First-principles data

According to PET-OMat-S+D3(BJ) (machine-learned potential), ordered ZrBr$_{1.5}$Cl$_{0.5}$I$_{2}$ (P1) has a Voigt–Reuss–Hill shear modulus of 6.54 GPa, a Young's modulus (Voigt–Reuss–Hill average) of 16.21 GPa, a highest Gamma-point phonon wavenumber of the calculated cell of 366.5 cm⁻¹, a mixing enthalpy with respect to C2/c ZrBr$_{2}$I$_{2}$ and C2/c ZrCl$_{2}$I$_{2}$ of 0.716 meV atom⁻¹ and a Poisson's ratio (Voigt–Reuss–Hill average) of 0.240.